Ag1 La1 Sb2 [P4/nmm, No. 129]; PBEsol (remark: doubtful); DOS within ~0.2 eV of EF: 0.268 states/eV per atom